{"formula": "Zr2NiSi", "sg": "Amm2", "xc": "RPA@r2SCAN", "energy relative to the Pmma order [meV/atom]": -70.75}
{"formula": "ordered Sr₁.₅Ca₁.₅Zn", "sg": "P2/m, #10", "xc": "WC", "remark": "doubtful: it includes the strain energy of another functional's geometry", "energy relative to the Pmma order [meV/atom]": -1.701}